DFT results

Compound, Case, Theory, Remark, Result
single gas-phase pair of neutral Y atoms, "lowest state found, E(AB) − E(A) − E(B)", scalar-relativistic Hartree-Fock, not checked against measurements, potential energy of interaction with the atoms 0.7 Å apart 762.5 eV; potential energy of interaction with the atoms 0.8 Å apart 486.1 eV; potential energy of interaction with the atoms 0.9 Å apart 318.4 eV; potential energy of interaction with the atoms 1 Å apart 211.9 eV; potential energy of interaction with the atoms 1.1 Å apart 143.0 eV; potential energy of interaction with the atoms 1.2 Å apart 96.15 eV
free pair of neutral zinc and germanium atoms, "lowest state found, E(AB) − E(A) − E(B)", scalar-relativistic Hartree-Fock, not checked against measurements, potential energy of interaction with the atoms 1.2 Å apart 40.83 eV; potential energy of interaction with the atoms 1.3 Å apart 26.67 eV; potential energy of interaction with the atoms 1.4 Å apart 17.67 eV; potential energy of interaction with the atoms 1.5 Å apart 11.77 eV; potential energy of interaction with the atoms 1.6 Å apart 7.809 eV; potential energy of interaction with the atoms 1.8 Å apart 3.256 eV